compound	case	method	remark	result
Ge(100)-(2×1):Br with one Br per dimer atom	etch step (*Ge)2GeBr2 → the surface without it + GeBr2(g) (GeBr2 leaving; once the site has reacted with 1 Br2), 1.28 nm² cell	HSE06-D3(BJ)//r²SCAN+rVV10	includes the strain of a crowded layer; its k-points omit Γ, so the gap may be too wide; one ligand starts as a bridge to another atom	theoretical gap of the thin slab with its surface states (before the step) 1.41 eV; highest occupied level of the slab (before the step, relative to vacuum) -6.20 eV; lowest unoccupied level of the slab (before the step, relative to vacuum) -4.79 eV
α-cristobalite SiO2(101) with 4.9 single silanols per nm²	reaction O-H* + SnMe(NMe2)3 → O-Sn(NMe2)3* + CH4 (first ligand exchange), 1.63 nm² cell	r²SCAN+rVV10	-	theoretical gap of the thin slab with its surface states (before the step) 6.71 eV; theoretical gap of the thin slab with its surface states (at the transition state) 3.19 eV; theoretical gap of the thin slab with its surface states (after the step, with any gaseous product gone) 3.49 eV
Si(100)-(2×1):F with one F per dimer atom	etch step (*Si)2(*SiF)SiF + CF3(g) → (*Si)2SiF(CF3) + *SiF• (CF3• breaking the Si-Si dimer bond), 1.18 nm² cell	r²SCAN+rVV10	its k-points omit Γ, so the gap may be too wide	theoretical gap of the thin slab with its surface states (before the step) 1.43 eV; theoretical gap of the thin slab with its surface states (at the transition state) 0.87 eV; theoretical gap of the thin slab with its surface states (with the products adsorbed) 1.20 eV
amorphous Si3N4 with 4.3 F and 4.3 NH per nm²	etch step (*N)3SiF + Cl(g) → (*N)2SiClF + *N• (Cl• breaking the Si-N back bond, from the Si side), at a site with one Si that starts bonded to F at 1.58, N at 1.73, N at 1.77 and N at 1.80 Å, whose 1.80 Å bond breaks, 1.16 nm² cell	HSE06-D3(BJ)//r²SCAN+rVV10	one patch of a glass that a learned potential made; one site of one small amorphous model; the surface is metastable, as it has a lower form	theoretical gap of the thin slab with its surface states (before the step) 4.97 eV; highest occupied level of the slab (before the step, relative to vacuum) -6.93 eV; lowest unoccupied level of the slab (before the step, relative to vacuum) -1.96 eV; theoretical gap of the thin slab with its surface states (at the transition state) 1.08 eV
Si0.5Ge0.5(100)-(2×1):H (one H per dimer atom)	etch step (*Ge)(*Si)SiF2 + HF(g) + H2O(g) → (*Ge)SiF3 + *SiH + H2O(g) (HF breaking the Si-Si back bond, with H2O as the proton's relay; once the site has reacted with 1 HF), at the Si that starts bonded to F at 1.60, F at 1.61, Si at 2.35 and Ge at 2.39 Å, whose 2.35 Å bond breaks, 1.22 nm² cell	HSE06-D3(BJ)//r²SCAN+rVV10	its k-points omit Γ, so the gap may be too wide; one random arrangement of the alloy	theoretical gap of the thin slab with its surface states (before the step) 2.11 eV; highest occupied level of the slab (before the step, relative to vacuum) -5.45 eV; lowest unoccupied level of the slab (before the step, relative to vacuum) -3.34 eV; theoretical gap of the thin slab with its surface states (at the transition state) 1.94 eV; theoretical gap of the thin slab with its surface states (after the step, with any gaseous product gone) 2.21 eV; highest occupied level of the slab (after the step, with any gaseous product gone, relative to vacuum) -5.57 eV